DFT results

Ta2Rh2GaSb (I-42d) by DFT-r2SCAN => field gradient Vzz (Ga) -1.14 ×10²¹ V/m², field gradient's asymmetry (Ga) 0.00, quadrupole coupling size (Ga) 4.73 MHz, highest NQR line (Ga) 2.36 MHz, field gradient Vzz (Sb) 1.65 ×10²¹ V/m², field gradient's asymmetry (Sb) 0.00
TlCa2PuCl8 (P2/m) by r2SCAN+U => field gradient Vzz (Tl) 5.70 ×10²¹ V/m², field gradient's asymmetry (Tl) 0.96, field gradient Vzz (Ca) 1.28 ×10²¹ V/m², field gradient's asymmetry (Ca) 0.78, quadrupole coupling size (Ca) 1.26 MHz, highest NQR line (Ca) 0.252 MHz
(NH4)2SO4 (diammonium sulfate) (Pna2_1) by r2SCAN+rVV10 => field gradient Vzz (S) -0.87 ×10²¹ V/m², field gradient's asymmetry (S) 0.60, quadrupole coupling size (S) 1.46 MHz, highest NQR line (S) 0.775 MHz
La2Au4InGa3 (P-4m2) by DFT-r2SCAN => field gradient Vzz (La) 5.42 ×10²¹ V/m², field gradient's asymmetry (La) 0.14, quadrupole coupling size (La) 27.0 MHz, highest NQR line (La) 5.77 MHz, field gradient Vzz (In) -7.27 ×10²¹ V/m², field gradient's asymmetry (In) 0.00
ScTa5C4 (C2/m) by DFT-r2SCAN => field gradient Vzz (Sc) -0.77 ×10²¹ V/m², field gradient's asymmetry (Sc) 0.57, quadrupole coupling size (Sc) 4.11 MHz, highest NQR line (Sc) 0.851 MHz
LaNiIn (Pnma) by DFT-r2SCAN => field gradient Vzz (La) 9.98 ×10²¹ V/m², field gradient's asymmetry (La) 0.27, quadrupole coupling size (La) 49.7 MHz, highest NQR line (La) 10.6 MHz, field gradient Vzz (Ni) 8.04 ×10²¹ V/m², field gradient's asymmetry (Ni) 0.29
Rb2ZnMnF6 (Fm-3m) by r2SCAN+U => field gradient Vzz (Rb) 0.00 ×10²¹ V/m², field gradient Vzz (Zn) 0.005 ×10²¹ V/m², field gradient's asymmetry (Zn) 0.00, quadrupole coupling size (Zn) 0.015 MHz, highest NQR line (Zn) 0.005 MHz, field gradient Vzz (Mn) 0.008 ×10²¹ V/m²
NdMgSn (I4/mmm) by DFT-r2SCAN => field gradient Vzz (Mg) 0.39 ×10²¹ V/m², field gradient's asymmetry (Mg) 0.89, quadrupole coupling size (Mg) 1.90 MHz, highest NQR line (Mg) 0.511 MHz, field gradient Vzz (Sn) 6.89 ×10²¹ V/m², field gradient's asymmetry (Sn) 0.00
SrPdAgAs2 (P4/nmm) by DFT-r2SCAN => field gradient Vzz (Sr) 1.70 ×10²¹ V/m², field gradient's asymmetry (Sr) 0.00, quadrupole coupling size (Sr) 12.5 MHz, highest NQR line (Sr) 2.08 MHz, field gradient Vzz (Ag) -0.36 ×10²¹ V/m², field gradient's asymmetry (Ag) 0.00
Cs2MnBr4Cl2 (I4/mmm) by r2SCAN+U+rVV10 => field gradient Vzz (Cl) 18.9 ×10²¹ V/m², field gradient's asymmetry (Cl) 0.00, quadrupole coupling size (Cl) 37.4 MHz, highest NQR line (Cl) 18.7 MHz
CsC8 (caesium graphite) (P6/mmm) by DFT-r2SCAN => field gradient Vzz (Cs) -16.5 ×10²¹ V/m², field gradient's asymmetry (Cs) 0.00, quadrupole coupling size (Cs) 1.36 MHz, highest NQR line (Cs) 0.292 MHz
Ni5Pt2GaSi2 (P4/mbm) by DFT-r2SCAN => field gradient Vzz (Ga) -9.12 ×10²¹ V/m², field gradient's asymmetry (Ga) 0.00, quadrupole coupling size (Ga) 37.7 MHz, highest NQR line (Ga) 18.9 MHz, field gradient Vzz (Si) -1.67 ×10²¹ V/m², field gradient's asymmetry (Si) 1
RbAg2Ca2F7 (C2/m) by DFT-r2SCAN => field gradient Vzz (Rb) -1.82 ×10²¹ V/m², field gradient's asymmetry (Rb) 0.43, quadrupole coupling size (Rb) 5.88 MHz, highest NQR line (Rb) 3.03 MHz, field gradient Vzz (Ag) -4.40 ×10²¹ V/m², field gradient's asymmetry (Ag) 0.59
YScMgCo (P4mm) by DFT-r2SCAN => field gradient Vzz (Mg) -0.91 ×10²¹ V/m², field gradient's asymmetry (Mg) 0.00, quadrupole coupling size (Mg) 4.37 MHz, highest NQR line (Mg) 1.31 MHz, field gradient Vzz (Co) 0.70 ×10²¹ V/m², field gradient's asymmetry (Co) 0.00
CuAl (P6/mmm) by DFT-r2SCAN => field gradient Vzz (Cu) -2.98 ×10²¹ V/m², field gradient's asymmetry (Cu) 0.51, quadrupole coupling size (Cu) 15.8 MHz, highest NQR line (Cu) 8.26 MHz
NiCrV4O12 (P1) by r2SCAN+U => field gradient Vzz (Ni) -3.07 ×10²¹ V/m², field gradient's asymmetry (Ni) 0.12, quadrupole coupling size (Ni) 12.0 MHz, highest NQR line (Ni) 6.03 MHz, field gradient Vzz (Cr) -4.57 ×10²¹ V/m², field gradient's asymmetry (Cr) 0.16
ZnCrP2O7 (P2_1/c) by r2SCAN+U => field gradient Vzz (Zn) 7.20 ×10²¹ V/m², field gradient's asymmetry (Zn) 0.26, quadrupole coupling size (Zn) 21.3 MHz, highest NQR line (Zn) 6.29 MHz, field gradient Vzz (Cr) -5.62 ×10²¹ V/m², field gradient's asymmetry (Cr) 0.48
HfCoCuAl (P-3m1) by DFT-r2SCAN => field gradient Vzz (Hf) -11.0 ×10²¹ V/m², field gradient's asymmetry (Hf) 0.08, quadrupole coupling size (Hf) 895 MHz, highest NQR line (Hf) 192 MHz, field gradient Vzz (Co) -3.66 ×10²¹ V/m², field gradient's asymmetry (Co) 0.25
C9H14BrCl3 (P-1) by r2SCAN+rVV10 => field gradient Vzz (Br) 65.8 ×10²¹ V/m², field gradient's asymmetry (Br) 0.01, quadrupole coupling size (Br) 491 MHz, highest NQR line (Br) 245 MHz
Sn2(SO4)3 (R-3) by DFT-r2SCAN => field gradient Vzz (S) -4.10 ×10²¹ V/m², field gradient's asymmetry (S) 0.82, quadrupole coupling size (S) 6.89 MHz, highest NQR line (S) 3.80 MHz
PdPt2Bi (Imma) by DFT-r2SCAN => field gradient Vzz (Pd) 5.61 ×10²¹ V/m², field gradient's asymmetry (Pd) 0.50, quadrupole coupling size (Pd) 89.6 MHz, highest NQR line (Pd) 25.7 MHz, field gradient Vzz (Bi) -13.0 ×10²¹ V/m², field gradient's asymmetry (Bi) 0.96
C13H11ClCuN3 (Cmc2_1) by r2SCAN+rVV10 => field gradient Vzz (Cu) -11.5 ×10²¹ V/m², field gradient's asymmetry (Cu) 0.37, quadrupole coupling size (Cu) 61.0 MHz, highest NQR line (Cu) 31.2 MHz, field gradient Vzz (Cl) 8.70 ×10²¹ V/m², field gradient's asymmetry (Cl) 0.30
YCoSi2 (P2_1/m) by DFT-r2SCAN => field gradient Vzz (Y) 1.84 ×10²¹ V/m², field gradient's asymmetry (Y) 0.04, field gradient Vzz (Co) 4.19 ×10²¹ V/m², field gradient's asymmetry (Co) 0.80, quadrupole coupling size (Co) 42.6 MHz, highest NQR line (Co) 8.50 MHz
K2CeYTe4 (P2/m) by r2SCAN+rVV10 => field gradient Vzz (Y) 0.52 ×10²¹ V/m², field gradient's asymmetry (Y) 0.36
Sc4InSbN2 (P-6m2) by DFT-r2SCAN => field gradient Vzz (In) -28.2 ×10²¹ V/m², field gradient's asymmetry (In) 0.00, quadrupole coupling size (In) 526 MHz, highest NQR line (In) 87.6 MHz, field gradient Vzz (Sb) -30.7 ×10²¹ V/m², field gradient's asymmetry (Sb) 0.00
CuHgUI6 (C2) by r2SCAN+rVV10 => field gradient Vzz (Cu) -3.66 ×10²¹ V/m², field gradient's asymmetry (Cu) 0.56, quadrupole coupling size (Cu) 19.5 MHz, highest NQR line (Cu) 10.2 MHz
YNi2Cu10 (Fmmm) by DFT-r2SCAN => field gradient Vzz (Y) -1.45 ×10²¹ V/m², field gradient's asymmetry (Y) 0.19, field gradient Vzz (Ni) -2.65 ×10²¹ V/m², field gradient's asymmetry (Ni) 0.94, quadrupole coupling size (Ni) 10.4 MHz, highest NQR line (Ni) 5.90 MHz
Pd5S2 (C2/c) by DFT-r2SCAN => field gradient Vzz (S) 1.48 ×10²¹ V/m², field gradient's asymmetry (S) 0.96, quadrupole coupling size (S) 2.48 MHz, highest NQR line (S) 1.42 MHz
La2O2Te (I4/mmm) by DFT-r2SCAN => field gradient Vzz (La) 10.0 ×10²¹ V/m², field gradient's asymmetry (La) 0.00, quadrupole coupling size (La) 49.9 MHz, highest NQR line (La) 10.7 MHz, field gradient Vzz (O) 0.55 ×10²¹ V/m², field gradient's asymmetry (O) 0.00
Sc2CuGe2 (C2/m) by DFT-r2SCAN => field gradient Vzz (Cu) 1.24 ×10²¹ V/m², field gradient's asymmetry (Cu) 0.53, quadrupole coupling size (Cu) 6.58 MHz, highest NQR line (Cu) 3.44 MHz
CaCu4Ga6 (P-6m2) by DFT-r2SCAN => field gradient Vzz (Ca) -1.17 ×10²¹ V/m², field gradient's asymmetry (Ca) 0.00, quadrupole coupling size (Ca) 1.15 MHz, highest NQR line (Ca) 0.247 MHz
Pd6InO8 (Fm-3m) by DFT-r2SCAN => field gradient Vzz (In) 0.00 ×10²¹ V/m², field gradient Vzz (O) -6.85 ×10²¹ V/m², field gradient's asymmetry (O) 0.00, quadrupole coupling size (O) 4.24 MHz, highest NQR line (O) 1.27 MHz